LDA gives Zn4SSeTe2 (space group I-42m) a Debye temperature derived from elastic moduli of 267.7 K.

GGA-PBEsol predicts that WTa2 (space group No. 139) has a Debye temperature derived from elastic moduli of 253.1 K.

GFN1-xTB (tight binding) predicts that Ga5As4Sb (space group No. 8) has a Debye temperature derived from elastic moduli of 264.5 K.

SevenNet-l3i5 (machine-learned potential) predicts that YLuVAsO8 (space group I-4m2) has a Debye temperature derived from elastic moduli of 434.1 K.

PET-OMat-S (machine-learned potential) predicts that yttrium niobate (space group No. 13) has a Debye temperature derived from elastic moduli of 485.7 K.

GGA-PBEsol predicts that Ti2GeO6 (space group No. 162) has a Debye temperature derived from elastic moduli of 799.3 K.

HSE gives ZnPt2Sc (space group No. 139) a Debye temperature derived from elastic moduli of 312.8 K.

GGA-PBEsol predicts that MnPtBr6 (space group R-3) has a Debye temperature derived from elastic moduli of 195.9 K.

GGA-PBEsol gives CdLi4N2 (space group No. 166) a Debye temperature derived from elastic moduli of 515.5 K.

SevenNet-0 (machine-learned potential) predicts that InCuNi2 (space group No. 123) has a Debye temperature derived from elastic moduli of 297.2 K.

GGA-PBEsol gives Rb2Ag2ThS4 (space group C2/m) a Debye temperature derived from elastic moduli of 212.1 K.

vdW-DF-cx predicts that PdCa2H4 (space group No. 139) has a Debye temperature derived from elastic moduli of 421.6 K.

SOGGA gives lanthanum lutetium oxide (space group No. 187) a Debye temperature derived from elastic moduli of 315.1 K.

GGA-PBEsol predicts that HgCd3Mg2Se6 (space group No. 156) has a Debye temperature derived from elastic moduli of 186.1 K.

HSE12s gives InY2La (space group No. 123) a Debye temperature derived from elastic moduli of 214.9 K.

LDA predicts that IrRu (space group No. 123) has a Debye temperature derived from elastic moduli of 517.3 K.

HSE predicts that Sc2GeC (space group No. 160) has a Debye temperature derived from elastic moduli of 517.6 K.

GGA-PBEsol predicts that TlHPbF6 (space group No. 1) has a Debye temperature derived from elastic moduli of 149.5 K.

GGA-PBEsol gives TiHfBS (space group No. 160) a Debye temperature derived from elastic moduli of 517.8 K.

rev-vdW-DF2 gives SrPb2Te3 (space group P-3m1) a Debye temperature derived from elastic moduli of 184.9 K.

GGA-PBEsol gives Sn2Ag2CaBa (space group No. 44) a Debye temperature derived from elastic moduli of 216.4 K.

GGA-PBEsol predicts that TiSi3O8 (space group No. 12) has a Debye temperature derived from elastic moduli of 1033 K.

GGA-PBEsol gives BiMgBaBr (space group No. 166) a Debye temperature derived from elastic moduli of 173.8 K.

GGA-PBEsol gives La3YS4 (space group Cmmm) a Debye temperature derived from elastic moduli of 322.9 K.

PET-OMat-S (machine-learned potential) gives Y4As3N (space group Pm-3m) a Debye temperature derived from elastic moduli of 370.5 K.

GGA-PBEsol gives Fe2Mn (space group No. 63) a Debye temperature derived from elastic moduli of 707.0 K.

GGA-PBEsol predicts that Cd3Be3SeTe5 (space group No. 156) has a Debye temperature derived from elastic moduli of 206.9 K.

GGA-PBEsol predicts that GaAgNi2 (space group No. 139) has a Debye temperature derived from elastic moduli of 320.6 K.

PET-OMat-S (machine-learned potential) gives Al2GaInSb4 (space group No. 38) a Debye temperature derived from elastic moduli of 236.4 K.

PET-OMAD-S (machine-learned potential) predicts that Be4Li2NaKSb3P (space group No. 8) has a Debye temperature derived from elastic moduli of 320.9 K.

BEEF-vdW gives AlZr2Ag (space group No. 123) a Debye temperature derived from elastic moduli of 317.4 K.

GGA-PBEsol predicts that LaCaS2 (space group No. 123) has a Debye temperature derived from elastic moduli of 366.7 K.